gaseous BH(NHMe)2 (name: bis(methylamino)borane) was studied in ωB97M-V without VV10//ωB97X-D3(BJ), where its dipole moment equals 1.26 D.